Simulation summary

Formula  Symmetry  System  Method  Remark  Result
a-SiO2 of ordinary density, built by bond switching, containing one interstitial W atom  -  Fermi level at mid-gap  PBEsol on r²SCAN geometries  not checked against measurements; the glass is a bond-switching model; no lower charge was tried; this method may prefer other sites  charge state with the lowest formation energy 0.00 e
cubic gallium(III) antimonide (GaSb)  F-43m, cubic  silicon on the antimony sublattice at the Ga-core 30° Shockley partial dislocation, Burgers vector 1/6⟨112⟩, line along ⟨110⟩, glide plane (111), core structure: glide set, with its core atoms paired along the line, one defect per 17.3 Å of line  HSE06 on r²SCAN geometries  not checked against measurements; an electronic state is unsure  most stable charge state at the dislocation core with the Fermi level at mid-gap -1 e; lowest-formation-energy charge state in the bulk crystal, EF at midgap -1 e
cubic carborundum (SiC)  F-43m, cubic  tantalum on the silicon sublattice at the C-core 90° Shockley partial dislocation, Burgers vector 1/6⟨112⟩, line along ⟨110⟩, glide plane (111), core structure: glide set, with the double-period reconstruction, one defect per 12.3 Å of line  HSE06 on r²SCAN geometries  not checked against measurements  most stable charge state at the dislocation core with the Fermi level at mid-gap 1 e; lowest-formation-energy charge state in the bulk crystal, EF at midgap 1 e; core-site defect level (+1/-1) above bulk Ev 1.57 eV
excess Ag atom in non-crystalline Al2O3  -  Fermi level at mid-gap  r²SCAN  not checked against measurements; a learned potential made the glass  charge state with the lowest formation energy 1 e
cubic zinc monosulfide (ZnS)  F-43m, cubic  lithium on the zinc site at the undissociated screw dislocation, Burgers vector 1/2⟨110⟩, line along ⟨110⟩, core structure: shuffle set, in the middle of a six-membered ring, one defect per 15.2 Å of line  HSE06 on r²SCAN geometries  not checked against measurements  most stable charge state at the dislocation core with the Fermi level at mid-gap -1 e; lowest-formation-energy charge state in the bulk crystal, EF at midgap -1 e; core-site defect level (0/-1) above bulk Ev 0.23 eV
excess Cs atom in non-crystalline La2O3  -  Fermi level at mid-gap  r²SCAN+rVV10 on r²SCAN geometries  not checked against measurements; a learned potential made the glass  charge state with the lowest formation energy 1 e
cubic germanium (Ge)  Fd-3m, cubic  In_Ge at a Lomer edge dislocation, Burgers vector 1/2⟨110⟩, line along ⟨110⟩, glide plane (001), core structure: 5/7 ring, one defect per 16.1 Å of line  HSE06 on r²SCAN geometries  not checked against measurements; an electronic state is unsure; the crystal between the cell's cores is strongly sheared  most stable charge state at the dislocation core with the Fermi level 12% of the way up the gap -1 e; most stable charge state in the bulk with the Fermi level 12% of the way up the gap -1 e
an extra Ir atom in amorphous SiBCN with 8% H  -  Fermi level at mid-gap  PBEsol on r²SCAN geometries  not checked against measurements; the glass is a bond-switching model; no lower charge was tried; the guest binds to a flaw of the glass in some cells  charge state with the lowest formation energy -1 e
cubic elemental silicon (Si)  Fd-3m, cubic  beryllium on the silicon site at the undissociated screw dislocation, Burgers vector 1/2⟨110⟩, line along ⟨110⟩, core structure: glide set, reconstructed with a double period, one defect per 15.4 Å of line  HSE06 on r²SCAN geometries  not checked against measurements  most stable charge state at the dislocation core with the Fermi level at mid-gap -1 e; lowest-formation-energy charge state in the bulk crystal, EF at midgap -2 e; core-site defect level (0/-1) above bulk Ev 0.47 eV; core-site defect level (-1/-2) above bulk Ev 0.74 eV; charge transition level ε(0/-1) in the bulk, relative to the VBM 0.12 eV; charge transition level ε(-1/-2) in the bulk, relative to the VBM 0.40 eV
an extra Mn atom in fluorosilicate glass (SiOF) with 7% F  -  Fermi level at mid-gap  r²SCAN  not checked against measurements; the glass is a bond-switching model; no lower charge was tried  charge state with the lowest formation energy 1 e
interstitial Rh atom in borosilicate glass with a B:Si ratio of 4:15  -  Fermi level at mid-gap  PBEsol on r²SCAN geometries  not checked against measurements; the glass is a bond-switching model  charge state with the lowest formation energy 0.00 e
excess Ga atom in non-crystalline HfO2  -  Fermi level at mid-gap  r²SCAN+rVV10 on r²SCAN geometries  not checked against measurements; a learned potential made the glass  charge state with the lowest formation energy 3 e
excess Mn atom in non-crystalline Si3N4  -  Fermi level at mid-gap  r²SCAN  not checked against measurements; a learned potential made the glass; no lower charge was tried; the guest binds to a flaw of the glass in some cells  charge state with the lowest formation energy 0.00 e
excess W atom in non-crystalline TiO2  -  Fermi level at mid-gap  DD-PBE0 on r²SCAN geometries  not checked against measurements; a learned potential made the glass  charge state with the lowest formation energy 6 e
excess Al atom in non-crystalline GeSe  -  Fermi level at mid-gap  PBEsol on r²SCAN geometries  not checked against measurements; a learned potential made the glass  charge state with the lowest formation energy 1 e
interstitial Mo in low-density vitreous SiO2  -  Fermi level at mid-gap  DD-PBE0 on r²SCAN geometries  not checked against measurements; the glass is a bond-switching model; a higher charge may be more stable  charge state with the lowest formation energy 1 e